First-principles data

crystal	space group	case	method	remark	result
ScPdGa	Pnma	-	r2SCAN	-	magnetic moment 0.00 μB per atom
rhombohedral Na<sub>3</sub>Ag<sub>3</sub>Bi<sub>2</sub>	#166	-	r2SCAN+rVV10	-	magnetic moment 0.00 μB per atom
InVO2	C2/m	-	r2SCAN+U	the magnetic order is undecided	maximum local magnetic moment 1.51 Bohr magnetons; volume magnetization μ<sub>0M</sub> 0.00 T; absolute spin polarisation at the Fermi level 0.00 %
tetragonal Li<sub>2</sub>Sr<sub>2</sub>Nb<sub>3</sub>O<sub>10</sub> (100)	#139	-	r2SCAN	-	E<sub>vac</sub> − E<sub>F</sub> 2.36 eV
TaAsTe	Immm	-	r2SCAN+rVV10	-	magnetic moment 0.00 μB per atom
hexagonal Zr<sub>9</sub>Mo<sub>4</sub>Ni	#194	-	r2SCAN	-	atomic volume 20.2 Å^3/atom
tetragonal PuMo<sub>2</sub>Si<sub>2</sub>C	#123	-	r2SCAN	-	maximum local magnetic moment 4.67 Bohr magnetons; volume magnetization μ<sub>0M</sub> 0.00 T; absolute spin polarisation at the Fermi level 0.00 %; magnetic energy difference ΔE = E<sub>other</sub> − E<sub>FM</sub> (lowest-energy other order) -98 meV per magnetic atom
monoclinic gallium oxide (010)	#9	-	r2SCAN	-	valence band maximum below the vacuum level 7.89 eV
tetragonal NiAl<sub>5</sub>	#140	-	r2SCAN	-	bulk elastic modulus 104 GPa
cubic MnSc<sub>2</sub>O<sub>4</sub>	#227	-	r2SCAN+U	-	E<sub>form</sub> -3.38 eV atom⁻¹
trigonal AlSiCN	#156	-	AFQMC on cohesion (against r2SCAN)	-	change in cohesive energy on going from DFT to auxiliary-field QMC 0.04 eV atom⁻¹
tetragonal Ti<sub>2</sub>SnO<sub>6</sub>	#136	light: sun, lifetime: 1, gap: HSE06, bands: semilocal	AMSET (on r2SCAN+U's bands)	-	electron mobility (μ<sub>e</sub>) of the cell's absorber 44.3 cm²/Vs; hole mobility μ<sub>p</sub> in the solar cell 33.8 cm²/Vs
tetragonal AgCu<sub>2</sub>PSe<sub>4</sub>	#121	-	r2SCAN	-	atomic volume 21.8 Å^3/atom
hexagonal actinium nitride	#186	-	r2SCAN+rVV10	-	minimum principal strain per unit electric field along the polar axis -25.4 pC/N; maximum thickness-shear electromechanical coupling coefficient k² 29.4 %; highest e<sub>31</sub>,f of a substrate-clamped film 1.70 C m⁻²; largest ratio of the squared effective piezoelectric coefficient e<sub>31</sub>,f to the absolute permittivity 16.7 GPa
cubic perovskite potassium vanadium trifluoride	-	-	r2SCAN+U	-	density ρ 3.45 g/cm^3; decomposition energy ΔE<sub>d</sub> (compound minus competing phases) -22 meV atom⁻¹
chalcopyrite zinc tin phosphide (110)	-	-	r2SCAN+rVV10	-	E<sub>surf</sub> 0.96 J/m²